DFT results

Formula  Case  Functional  Remark  E_t − E_v (0/-2), a-La₂O₃ [eV]
extra O atom at an interstitial site near the amorphous La₂O₃/amorphous SiO₂ interface  amorphous La₂O₃ side of interface 1, depth 4.4 Å, bound to 2 La and 1 Si in the +2 charge state, 2 La and 1 Si in the -2 state  r²SCAN  one site in one model; includes a wider rearrangement of the stack; the defect moves or rebonds away from this site; its depth differs with its charge; the same calculation in HSE06 missed its lab check  1.00